Mg₂Au₃Zn [R3̄m] by PBEsol → mean density of states in a window of roughly ±0.2 eV centred on E_F 0.355 states/eV per atom